{"formula": "RuRh₃₆Sn₂₃", "sg": "R3, rhombohedral", "case": "no spin", "xc": "r2SCAN meta-GGA", "formation energy from the elements [eV per atom]": -0.29}
{"formula": "BiPdS", "sg": "P2₁3, cubic", "case": "(100) facet, slab: large", "xc": "r2SCAN meta-GGA", "DFT-r2SCAN OOH adsorption energy [eV]": 3.928}